DFT results

crystal & space group & method & result \\
\hline
LaTiNbO$_{6}$ & #163 & DFT (r2SCAN) & shear modulus (Hill average) 55.79 GPa; Young's modulus (Hill average) 148.7 GPa; elastic constant C11 279.6 GPa; elastic constant C12 141.2 GPa; elastic constant C13 96.09 GPa \\
MgTiN$_{2}$ & #166 & hybrid DFT (HSE06) & volume 9.7 Å³/atom \\